amorphous In-Ga-Zn-O (In:Ga:Zn = 2:1:1), In atom (bonded to 6 O at 2.12 to 2.34 Å), no defects, quench #8 by LAK on r2SCAN geometries (remark: such values missed their lab check, which had only other elements; a learned potential made the glass) => ¹¹⁵In NQCC (C_Q) 200 MHz
amorphous In-Ga-Zn oxide (In:Ga:Zn = 3:1:1), In atom (with a share of the trapped electrons; neighbours O at 2.09, 2.17, 2.26 and 2.31 Å; nearest metal In at 2.85 Å; 1.78 Å from the defect) at an O vacancy (charge 0; the missing O was bonded to 4 In; nearest metals In at 1.8 Å, In at 1.9 Å, In at 2.3 Å, In at 2.8 Å and Zn at 3.8 Å) by HSE06 on r2SCAN geometries (remark: such values missed their lab check, which had only other elements; a learned potential made the glass; the structure isn't a minimum in HSE06; includes a lasting rearrangement of the glass) => ¹¹⁵In NQCC (C_Q) -297 MHz, EFG asymmetry parameter η 0.40
amorphous indium-zinc oxide (2:1 In:Zn), In atom (bonded to 4 O; to 5 O without the defect; 2.37 Å from the defect) at an O vacancy (charge +2; the missing O was bonded to 4 In; nearest metals In at 2.4 Å, In at 2.5 Å, In at 2.5 Å, In at 2.7 Å and Zn at 3.5 Å) by LAK on r2SCAN geometries (remark: such values missed their lab check, which had only other elements; a learned potential made the glass) => ¹¹⁵In NQCC (C_Q) 168 MHz
amorphous In-Ga-Zn-O (In:Ga:Zn = 2:3:1), In atom (bonded to 6 O; 3.09 Å from the defect) at interstitial H (charge -1; as H on metal; nearest metals In at 1.9 Å, In at 2.0 Å, Ga at 2.7 Å, In at 3.1 Å and Zn at 3.2 Å) by HSE06 on r2SCAN geometries (remark: such values missed their lab check, which had only other elements; a learned potential made the glass; usually not the lowest form at this charge; includes a lasting rearrangement of the glass) => ¹¹⁵In NQCC (C_Q) -99 MHz
amorphous indium-zinc oxide (1:1 In:Zn), In atom (bonded to 5 O; 3.89 Å from the defect) at interstitial H (charge -1; as H on metal; nearest metals In at 1.8 Å, In at 2.7 Å, Zn at 2.9 Å, In at 2.9 Å and Zn at 3.5 Å) by HSE06 on r2SCAN geometries (remark: such values missed their lab check, which had only other elements; a learned potential made the glass; the structure isn't a minimum in HSE06; usually not the lowest form at this charge) => ¹¹⁵In NQCC (C_Q) -199 MHz
In2O3 (amorphous), In atom (bonded to 5 O at 2.05 to 2.19 Å), no defects, quench #5 by r2SCAN with semicore states (remark: such values missed their lab check, which had only other elements; a learned potential made the glass) => ¹¹⁵In NQCC (C_Q) 195 MHz
amorphous In-Ga-Zn oxide (In:Ga:Zn = 5:1:6), In atom (bonded to 6 O; 3.97 Å from the defect) at an O vacancy holding one H (charge +1; as H on metal; the missing O was bonded to 2 In and 2 Zn; nearest metals In at 1.8 Å, In at 2.1 Å, Zn at 2.4 Å, Zn at 2.7 Å and Zn at 2.9 Å) by r2SCAN (remark: such values missed their lab check, which had only other elements; a learned potential made the glass; includes a lasting rearrangement of the glass) => ¹¹⁵In NQCC (C_Q) -75 MHz, EFG asymmetry parameter η 0.66
amorphous indium-zinc oxide (5:1 In:Zn), In atom (bonded to 5 O; to 6 O without the defect; 2.18 Å from the defect) at an O vacancy (charge +2; the missing O was bonded to 1 In and 2 Zn; nearest metals In at 2.2 Å, Zn at 2.3 Å, Zn at 2.5 Å, In at 3.2 Å and In at 3.7 Å) by r2SCAN (remark: such values missed their lab check, which had only other elements; a learned potential made the glass) => ¹¹⁵In NQCC (C_Q) 298 MHz, EFG asymmetry parameter η 0.69
amorphous indium-gallium oxide (3:1 In:Ga), In atom (bonded to 6 O; 2.94 Å from the defect) at an O vacancy holding two H (charge +2; as one H on metal and a hydroxyl; the missing O was bonded to 4 In; nearest metals In at 2.2 Å, In at 2.2 Å, In at 2.2 Å, In at 2.7 Å and In at 3.8 Å) by HSE06 on r2SCAN geometries (remark: such values missed their lab check, which had only other elements; a learned potential made the glass) => ¹¹⁵In NQCC (C_Q) 175 MHz
amorphous In-Zn oxide (In:Zn = 1:3), In atom (bonded to 6 O; 2.78 Å from the defect) at an O vacancy holding one H (charge -1; as H on metal; the missing O was bonded to 1 In and 3 Zn; nearest metals In at 1.5 Å, Zn at 1.8 Å, Zn at 1.9 Å, Zn at 2.2 Å and In at 3.3 Å) by LAK on r2SCAN geometries (remark: such values missed their lab check, which had only other elements; a learned potential made the glass; it may ionize in a larger cell; metals trap two of the electrons, and in HSE06 such forms are almost never as stable as charge +1) => ¹¹⁵In NQCC (C_Q) 68 MHz
amorphous In-Ga-Zn-O (In:Ga:Zn = 2:1:3), In atom (bonded to 6 O; 2.18 Å from the defect) at an O vacancy with one H 3.7 Å away (charge +1; as H on metal; the missing O was bonded to 3 In and 2 Zn; the metals nearest to the vacant site are Zn at 2.2 Å, In at 2.2 Å, In at 2.3 Å, In at 2.5 Å and Zn at 2.5 Å) by HSE06 on r2SCAN geometries (remark: such values missed their lab check, which had only other elements; a learned potential made the glass) => ¹¹⁵In NQCC (C_Q) 145 MHz
amorphous In-Ga oxide (In:Ga = 1:5), In atom (bonded to 4 O and 1 H; to 4 O without the defect; 1.92 Å from the defect) at an O vacancy with one H 2.8 Å away (charge -1; as H on metal; the missing O was bonded to 3 Ga; the metals nearest to the vacant site are Ga at 1.5 Å, Ga at 1.7 Å, Ga at 2.2 Å, Ga at 3.2 Å and Ga at 3.3 Å) by HSE06 on r2SCAN geometries (remark: such values missed their lab check, which had only other elements; a learned potential made the glass; metals trap two of the electrons, and in HSE06 such forms are almost never as stable as charge +1) => ¹¹⁵In NQCC (C_Q) 272 MHz
amorphous indium-gallium oxide (1:1 In:Ga), In atom (bonded to 5 O at 2.06 to 2.23 Å), no defects, quench #6 by r2SCAN with semicore states (remark: such values missed their lab check, which had only other elements; a learned potential made the glass) => ¹¹⁵In NQCC (C_Q) 387 MHz
amorphous indium-gallium oxide (2:1 In:Ga), In atom (bonded to 6 O; 3.81 Å from the defect) at interstitial H (charge -1; as a hydroxyl; nearest metals Ga at 2.5 Å, In at 2.6 Å, In at 2.7 Å, Ga at 2.8 Å and In at 3.5 Å) by r2SCAN (remark: such values missed their lab check, which had only other elements; a learned potential made the glass; it may ionize in a larger cell; metals trap two of the electrons, and in HSE06 such forms are almost never as stable as charge +1) => ¹¹⁵In NQCC (C_Q) -198 MHz, EFG asymmetry parameter η 0.76
amorphous indium-gallium oxide (1:2 In:Ga), In atom (bonded to 6 O; to 5 O without the defect; 3.14 Å from the defect) at an O vacancy (charge +2; the missing O was bonded to 2 In and 1 Ga; nearest metals In at 2.1 Å, Ga at 2.2 Å, In at 2.5 Å, In at 2.9 Å and In at 3.1 Å) by HSE06 on r2SCAN geometries (remark: such values missed their lab check, which had only other elements; a learned potential made the glass; includes a lasting rearrangement of the glass) => ¹¹⁵In NQCC (C_Q) 173 MHz
amorphous In-Ga-Zn-O (In:Ga:Zn = 1:2:1), In atom (bonded to 5 O and 1 H; to 6 O without the defect; 1.80 Å from the defect) at an O vacancy holding two H (charge 0; as two H on metals; the missing O was bonded to 2 In, 1 Ga and 1 Zn; nearest metals Zn at 2.1 Å, In at 2.2 Å, Ga at 2.3 Å, In at 2.4 Å and In at 3.3 Å) by r2SCAN (remark: such values missed their lab check, which had only other elements; a learned potential made the glass) => ¹¹⁵In NQCC (C_Q) 62 MHz, EFG asymmetry parameter η 0.55
amorphous In-Ga-Zn-O (In:Ga:Zn = 3:2:1), In atom (bonded to 6 O at 2.10 to 2.22 Å), no defects, quench #7 by r2SCAN with semicore states (remark: such values missed their lab check, which had only other elements; a learned potential made the glass; the sign means little, as η is near 1) => ¹¹⁵In NQCC (C_Q) 127 MHz
amorphous In-Ga-Zn-O (In:Ga:Zn = 10:1:1), In atom (neighbours O at 2.10, 2.17, 2.18, 2.20, 2.33 and 2.49 Å; nearest metal Zn at 3.01 Å; 2.93 Å from the defect) at interstitial H (charge +1; as a hydroxyl; nearest metals Zn at 2.5 Å, In at 2.8 Å, In at 2.9 Å, In at 3.0 Å and In at 3.0 Å) by r2SCAN (remark: such values missed their lab check, which had only other elements; a learned potential made the glass; the structure isn't a minimum in HSE06; includes a lasting rearrangement of the glass) => ¹¹⁵In NQCC (C_Q) 131 MHz, EFG asymmetry parameter η 0.66
amorphous In-Ga-Zn-O (In:Ga:Zn = 4:1:1), In atom (bonded to 5 O; to 6 O without the defect; 2.00 Å from the defect) at an O vacancy (charge +2; the missing O was bonded to 4 In; nearest metals In at 2.0 Å, In at 2.6 Å, In at 2.6 Å, In at 2.7 Å and In at 3.6 Å) by LAK on r2SCAN geometries (remark: such values missed their lab check, which had only other elements; a learned potential made the glass; includes a lasting rearrangement of the glass) => ¹¹⁵In NQCC (C_Q) -240 MHz
amorphous In-Ga-Zn-O (In:Ga:Zn = 1:3:6), In atom (bonded to 4 O at 2.02 to 2.09 Å), no defects, quench #7 by r2SCAN with semicore states (remark: such values missed their lab check, which had only other elements; a learned potential made the glass) => ¹¹⁵In NQCC (C_Q) -152 MHz